{"formula": "low-density a-InGaZnO4 (4.75 g/cm³) with interstitial H", "case": "168-atom supercell, sample 2, EF at the CBM, referenced to ½H2", "xc": "DD-PBE0", "remark": "a learned potential made the glass; not checked against measurements; includes a lasting rearrangement of the glass", "E_form at the most stable site (OH beside 2 trapped e⁻, q = -1) [eV]": -1.18}
{"formula": "an O vacancy in amorphous In-Ga oxide (In:Ga = 1:2)", "case": "180-atom sample no. 3, Fermi level at the conduction band minimum, against ½O2", "xc": "r2SCAN", "remark": "a learned potential made the glass; not checked against measurements", "formation energy of the most favorable site in the +2 charge state [eV]": 2.35, "formation energy of the most favorable site in the 0 charge state [eV]": 3.04}